r2SCAN ΔSCF on r2SCAN+rVV10 geometries gives an O atom (in C6H15O3Si; bonded to C and Si) of reacted Si(OEt)4 (split into C6H15O3Si (on Hf and O) and C2H5O (on Hf)) on bare monoclinic HfO2(001) (coverage 0.95 per nm²) (remark: its lab check passed, but had no case like this; the surface is metastable, as it has a lower form; other products may be lower) a core-level O 1s binding energy (from the vacuum level of the adsorbate-free surface, calibrated to one measured line) of 538.64 eV, a core-level O 1s binding-energy shift (relative to the substrate's own line) of 2.60 eV, an initial-state part of the O 1s shift (relative to the substrate's own line) of 1.21 eV and a final-state (screening) part of the O 1s shift (relative to the substrate's own line) of 1.39 eV. PBEsol ΔSCF on r2SCAN+rVV10 geometries predicts that a surface O atom (bonded to Si, and to C of the adsorbate; 1.3 Å below the adsorbate-free surface's top heavy atom) beside reacted CO (turned into C2H3O (with CH3 from the slab, on O)) on α-cristobalite SiO$_2$(101) surface with 4.9 OCH$_3$ groups per nm² (coverage 0.61 per nm²) (remark: its lab check passed, but had no case like this; other products may be lower) has a core-level O 1s binding energy (from the vacuum level of the adsorbate-free surface, calibrated to one measured line) of 537.57 eV and a core-level O 1s binding-energy shift (relative to the substrate's own line) of 0.71 eV.